Simulation summary

Compound & Symmetry & Case & Functional & Atomic volume [Å³ per atom] \\
\hline
Bi2Pb2O7 & Fd-3m & - & DFT (PBE) & 16.2 \\
MnZnO3 & R32 & -1.5% biaxial strain in the (0001) plane & PET-OMat-S (machine-learned potential) & 10.0 \\
WPt3 & I4/mmm & - & DFT (PBE) & 15.5 \\
Sr2ZrTiO6 & P4/mmm & P4/mmm order with 67% unlike pairs & rigid-ion Morse (force field) & 13.2 \\